First-principles data

Ru₂Rh (Cmcm), (001)-oriented surface, 10.7 Å thin film by PBE => density of states N(E) averaged over approximately E_F ± 0.2 eV 1.334 states/eV per atom
ordered Hf₀.₅Zr₀.₅N (I4₁/amd), (001)-oriented surface, 6.8 Å thin film by vdW-DF-cx => density of states N(E) averaged over approximately E_F ± 0.2 eV 0.320 states/eV per atom
MgAu₂Al (P6₃/mmc), (101̄0)-oriented surface, 11.5 Å thin film by PBE+D3 => density of states N(E) averaged over approximately E_F ± 0.2 eV 0.347 states/eV per atom
AgCl, (001) slab, approximately 11 Å thick, with Au on the outermost Ag sites by LDA => density of states N(E) averaged over approximately E_F ± 0.2 eV 0.153 states/eV per atom
1T-TiTe₂, nanosheet, 3L by r2SCAN+D3(BJ)-ATM+SOC => density of states N(E) averaged over approximately E_F ± 0.2 eV 0.419 states/eV per atom
merenskyite (PdTe₂), (101̄0)-oriented surface, 7.1 Å thin film by PBE => density of states N(E) averaged over approximately E_F ± 0.2 eV 0.262 states/eV per atom
hcp Pd, (0001)-oriented surface, 6.8 Å thin film by PBEsol => density of states N(E) averaged over approximately E_F ± 0.2 eV 2.286 states/eV per atom
MnP (Pnma), (100)-oriented surface, 10.3 Å thin film by PBEsol => density of states N(E) averaged over approximately E_F ± 0.2 eV 0.802 states/eV per atom, DOS spin polarization near E_F -13.76 %, largest local magnetic moment (spin contribution) 1.993 μ_B
MgSc₂Al (Fm3̄m), (110)-oriented surface, 7.3 Å thin film by PBE => density of states N(E) averaged over approximately E_F ± 0.2 eV 0.934 states/eV per atom
PdNb2O3S3 (Cm), sheet, 2 layers by PBE+D3(BJ) => density of states N(E) averaged over approximately E_F ± 0.2 eV 0.132 states/eV per atom
Pt3In2 (P63/mmc), (0001) surface, 6.9 Å film by PBEsol (remark: doubtful) => density of states N(E) averaged over approximately E_F ± 0.2 eV 0.429 states/eV per atom
ordered Hf₀.₅Ti₀.₅Si (P2₁/m), (010)-oriented surface, 5.5 Å thin film by PBEsol => density of states N(E) averaged over approximately E_F ± 0.2 eV 0.517 states/eV per atom
HfMo₂Si₆ (C222), (001)-oriented surface, 19.5 Å thin film by PBEsol => density of states N(E) averaged over approximately E_F ± 0.2 eV 0.379 states/eV per atom
Si₂CGe (P3m1), (112̄0)-oriented surface, 5.2 Å thin film by PBE (remark: doubtful) => density of states N(E) averaged over approximately E_F ± 0.2 eV 0.084 states/eV per atom
fcc Rh, (111)-oriented surface, 6.6 Å thin film by r²SCAN => density of states N(E) averaged over approximately E_F ± 0.2 eV 1.597 states/eV per atom
ordered Ta₀.₅Nb₀.₅P (Imm2), (100)-oriented surface, 10.0 Å thin film by PBE => density of states N(E) averaged over approximately E_F ± 0.2 eV 0.513 states/eV per atom
L11 CoPt (R-3m), (11-20) surface, 6.7 Å film by PBEsol => density of states N(E) averaged over approximately E_F ± 0.2 eV 1.277 states/eV per atom, DOS spin polarization near E_F -60.66 %, largest local magnetic moment (spin contribution) 1.976 μ_B
Li (Fm-3m), (001) surface, 4.3 Å film by LDA => density of states N(E) averaged over approximately E_F ± 0.2 eV 0.595 states/eV per atom
Ta₂MoCo (Fm3̄m), (110)-oriented surface, 8.9 Å thin film by PBEsol => density of states N(E) averaged over approximately E_F ± 0.2 eV 0.865 states/eV per atom, DOS spin polarization near E_F 7.57 %, largest local magnetic moment (spin contribution) 0.890 μ_B
Co2NiSi6 (P-3m1), (11-20) surface, 3.8 Å film by PBE => density of states N(E) averaged over approximately E_F ± 0.2 eV 0.518 states/eV per atom
CoNi₂Si₆ (P3̄m1), (112̄0)-oriented surface, 7.6 Å thin film by PBEsol => density of states N(E) averaged over approximately E_F ± 0.2 eV 0.272 states/eV per atom
Ag (R3̄m), (112̄0)-oriented surface, 7.1 Å thin film by SCC-DFTB (tight binding) => density of states N(E) averaged over approximately E_F ± 0.2 eV 0.384 states/eV per atom
YScAs₂ (P4/mmm), (110)-oriented surface, 11.2 Å thin film by PBE => density of states N(E) averaged over approximately E_F ± 0.2 eV 0.088 states/eV per atom
rock-salt TiN by PBE => density of states N(E) averaged over approximately E_F ± 0.2 eV 0.426 states/eV per atom, ⟨v_F⟩ 6.994 10⁵ m/s